Computed values

InGa₆AlN₈ (F4̄3m), neutral V(N) center (next to 3 Ga and 1 In), 32-atom supercell by DFT-PBEsol (remark: doubtful: the moment doesn't fit the electron count, so bands are partly filled on this k-mesh) → total magnetic moment per cell 0.558 Bohr magnetons, largest single-site spin moment (m_max) 0.065 Bohr magnetons
Ga₃Al₃P₄As₂ (Pm), neutral V(Al) center (site 3 of 3), 24-atom supercell by DFT-PBEsol (remark: doubtful) → total magnetic moment per cell 0.109 Bohr magnetons, largest single-site spin moment (m_max) 0.037 Bohr magnetons
Mn₂CuAs₂O₈ (P1̄), neutral V(O) center (site 2 of 4), 26-atom supercell by DFT-PBEsol → total magnetic moment per cell 18 Bohr magnetons, largest single-site spin moment (m_max) 4.057 Bohr magnetons
MnAl (P4/mmm), Sb(Al) center, site fraction 1/16 by DFT-r2SCAN (remark: doubtful) → total magnetic moment per cell 40.37 Bohr magnetons
ScIn₄GaN₆ (Cm), C(N) center (site 5 of 6), site fraction 1/18 by EV93 → total magnetic moment per cell 1 Bohr magnetons, largest single-site spin moment (m_max) 0.341 Bohr magnetons
Al₅As₃Se₃ (Pm), neutral Asᵢ center, 33-atom supercell by WC → total magnetic moment per cell 0.988 Bohr magnetons, largest single-site spin moment (m_max) 0.457 Bohr magnetons
MgCd₃Hg₃S₇ (P1), Cu(Cd) center (site 1 of 3), site fraction 1/6 by HSEsol (remark: doubtful) → total magnetic moment per cell 0.500 Bohr magnetons, largest single-site spin moment (m_max) 0.108 Bohr magnetons
Ba2F2BrI (P4mm), neutral Ba vacancy (site 1 of 2), 24-atom cell by Hartree-Fock → total magnetic moment per cell 2 Bohr magnetons, largest single-site spin moment (m_max) 1.419 Bohr magnetons
H₂FePO₅ (C2/c), N(O) center (next to 2 H), 10% N-doped by PBEsol+U (remark: not the ground state) → total magnetic moment per cell 9 Bohr magnetons, largest single-site spin moment (m_max) 4.204 Bohr magnetons
3R delafossite YCuO₂, Ti(Y) center, site fraction 1/7 by PBEsol+U → total magnetic moment per cell 1 Bohr magnetons, largest single-site spin moment (m_max) 0.897 Bohr magnetons
BaTiO₃ (P2₁/m), Cs(Ba) center, site fraction 1/6 by DFT-r2SCAN → total magnetic moment per cell 1 Bohr magnetons, largest single-site spin moment (m_max) 0.469 Bohr magnetons
pinchite (Hg₅O₄Cl₂), neutral V(Hg) center (site 1 of 3), 44-atom supercell by DFT-PBEsol (remark: doubtful: the moment doesn't fit the electron count, so bands are partly filled on this k-mesh) → total magnetic moment per cell 0.900 Bohr magnetons, largest single-site spin moment (m_max) 0.086 Bohr magnetons